Calculated properties

Task: estimate the r2SCAN meta-GGA result for triclinic Ag2SnAsSe2S2 [P1] (2/2 superlattice).
Answer: density 5.801 g/cm³, mean distance to the nearest neighbour 2.487 Å, lattice constant a 4.001 Å, lattice constant b 7.009 Å, lattice constant c 12.99 Å and mean distance from Se to its 6 nearest neighbours 2.877 Å